Calculated properties

1. Na2LaSbTe2S2 (space group P2/m, no. 10): HSEsol mean atomic volume 28.4 Å³ per atom
2. TaCrB4 (space group P6/mmm, no. 191), Cu(Cr), 1-in-4 replacement: r2SCAN (remark: doubtful) substitution energy 2.04 eV
3. Zn7Ga3 (space group P-1, no. 2), Ga(Zn)^0 (site 3 of 4), 30 atoms per supercell: r2SCAN average DOS within approximately ±0.4 eV of the Fermi level 0.252 states/eV per atom
4. zircon-type ScAsO4 (space group I41/amd), (110) surface, 7.1 Å film: PBEsol electron affinity 4.64 eV
5. CsSmS2 (space group P63/mmc): TM heat of formation -1.81 eV atom⁻¹
6. LiSr2SiO4F (space group P2_1/m, no. 11), Na(Li), 1-in-4 replacement: r2SCAN+D3(BJ) substitution energy 0.79 eV
7. Pt2SeS2Te (space group P1): HSE06+D3(BJ) theoretical band gap 0.00 eV
8. zinc-blende ZnS, Pb(Zn), 1-in-16 replacement: r2SCAN substitution energy 2.03 eV